Computed values

We ran PBEsol ΔSCF on r2SCAN+rVV10 geometries on a surface Ta atom (bonded to H and 10 Ta, and to C and Pt of the adsorbate; level with the adsorbate-free surface's top heavy atom) beside reacted Pt(MeCp)Me3 (split into C8H13Pt (on Ta) and CH3 (on Ta)) on bare Ta(110) (coverage 0.81 per nm²) (remark: its lab check passed, but had no case like this; other products may be lower) and found that its core-level Ta 4f7/2 binding energy (from the Fermi level, calibrated to one measured line) is 21.94 eV and its core-level Ta 4f7/2 binding-energy shift (relative to the substrate's own line) is 0.38 eV. We ran DD-r2SCAN on the Vac(C)–Si(C) complex in 4H-silicon carbide (P6₃mc, No. 186) (h and k C sites, moment 1 μB for q = +1 and 0 μB for q = 0, metastable structure for q = +1) and found that its transition level above valence band (+1/0) is 1.48 eV and its transition level below conduction band (+1/0) is 2.03 eV. When the (40-43) surface of Co (P63/mmc) (unreconstructed, terrace ending in a close pair of planes, vicinal to (10-11), second lowest-energy edge termination in PBEsol, whose least coordinated atom is Co with 6 neighbours) is calculated with LDA on rescaled PBEsol geometries (remark: not checked against measurements), the work function is 5.05 eV. When Co (phase not stated) is measured, the work function is 5 eV (clean surface in vacuum). When Se-doped Ge (Fd-3m, 6.8×10²⁰ cm⁻³, 1.56 at.% substitutional Se) (periodic neutral impurities, r2SCAN lattice of the undoped host, spin-orbit coupling neglected, conduction band minimum taken at the L point) is calculated with DFT (r2SCAN) (remark: not checked against measurements; the band edge that is followed isn't the host's outermost in this method; its carriers are neither clearly free nor bound), the computed change in the band gap on doping (between the host-like band edges) is -0.010 eV. When an unsupported nanowire of diameter 0.8 nm with its axis along [100], made of ditungsten nitride (I4₁/amd, No. 141) (18 atoms per unit cell, composition W₁₂N₆, T = 300 K, transport along the wire axis) is calculated with RPBE on rescaled r2SCAN geometries (remark: not checked against measurements; partly reconstructed from the ideal cut), the ballistic conductance (Fermi level shifted by -0.2 eV) is 4.99 G₀, the ballistic conductance (Fermi level shifted by -0.1 eV) is 5.79 G₀, the ballistic conductance (Fermi level shifted by +0.1 eV) is 4.92 G₀ and the ballistic conductance (Fermi level shifted by +0.2 eV) is 3.88 G₀. When cleavage along a (100) plane doped with Zn at Cu sites in copper (Fm3̄m, No. 225) (Zn at the cleaved surface after relaxation, Zn areal density 3.92 nm⁻², i.e. 1 per 4 in-plane primitive cells, uncharged cell, interlayer spacing 1.79 Å at the cut) is calculated with DFT (r2SCAN), the Bader charge of Zn is 0.19 e, the shortest Zn-Cu distance is 2.528 Å and the height of Zn above the outermost host atom is 0.09 Å. We ran rev-vdW-DF2 on *CHCHCHCHCH + *O → *CHCHCCHCH + *OH on Ir(100) (remark: this method missed its lab check; a lower path, on which other bonds change too, may exist) and found that its activation barrier from the separately adsorbed reactants is 1.42 eV. We ran r2SCAN on HSE06 geometries on Be on Ga's site next to Si on Ga's site in β-Ga2O3 (C2/m) (charge +1, spin 1/2, on the Ga site with 4 O at a mean 1.84 Å and the Ga site with 4 O at a mean 1.84 Å, about Cs symmetry) and found that its net spin on all the Be atoms is -0.01 electrons, its net spin on all the Ga atoms is -0.02 electrons, its net spin on all the O atoms is 1.03 electrons and its net spin on all the Si atoms is 0.00 electrons. We ran r2SCAN+rVV10 on the ligand transfer O* + Hacnac → O-H* + acnac* (acnac = 4-iminopent-2-en-2-olate), which hands acnac to a top Y atom (originally bonded to 5 O) on bare bixbyite-type Y₂O₃(111) (simulation cell with a 1.94 nm² cross-section parallel to the surface) (remark: not checked against measurements; the ligand ends on another atom) and found that its reaction energy (from the separated reactants to the product) is -2.48 eV. We ran r2SCAN+rVV10 on a gain peak (mostly the O-H stretch of weakly hydrogen-bonded OH bonded to Si; the higher in wavenumber of 2 such) in the infrared difference spectrum (after less before, reacting groups only, field normal to the surface, 20 cm-1 line width) of the step Mg-O-H* + HfCl4 → Mg-O-HfCl3* + HCl (earlier: MgCp2 binds at O-H and loses Cp as CpH, then H2O replaces the grafted group's Cp with OH, releasing CpH) on α-cristobalite SiO₂(101) surface with 4.9 single silanol groups per nm² (cell covering 1.6 square nanometres) (remark: not checked against measurements; other bonds also changed, which the equation doesn't show; the product may have lower forms) and found that its infrared intensity gained (per cell, as that of one line of the same height) is 2.8 km/mol. When an O atom (bonded to 4 In; 3.97 Å from the defect) at interstitial H (charge -1; as a hydroxyl; nearest metals Zn at 2.5 Å, In at 2.7 Å, In at 2.9 Å, In at 2.9 Å and In at 3.1 Å) in amorphous In-Zn oxide (In:Zn = 5:1) is calculated with DFT (r2SCAN) (remark: such values missed their lab check; a learned potential made the glass; it may ionize in a larger cell; metals trap two of the electrons, and in HSE06 such forms are almost never as stable as charge +1; includes a lasting rearrangement of the glass), the quadrupole coupling C_Q of ¹⁷O is 2.96 MHz and the field-gradient asymmetry η is 0.50. We ran rev-vdW-DF2//r2SCAN+rVV10 on the reaction Sn(NMe2)4 → Sn(NMe2)3* + NMe2* (dissociative adsorption) on adsorbate-free (101̄0) surface of wurtzite-type ZnO (cell cross-section 1.34 nm² parallel to the surface) (remark: r2SCAN+rVV10 missed its lab check on barriers; a lower path may exist; charge probably enters the slab's conduction band, so it's sensitive to the k-mesh and method; crowded by its periodic images; the saddle may be that of another motion) and found that its reverse barrier is 0.95 eV.